Computed values

- V$_3$Y$_4$SiO$_{16}$ (C222, #21): r2SCAN+U density 4.17 g/cm³, energy above competing phases 48 meV/atom, states at Fermi level 0.10 per eV per atom
- MoPb$_{12}$KS$_{14}$ (2-1-13) surface (R-3, #148): r²SCAN surface energy 0.30 J/m²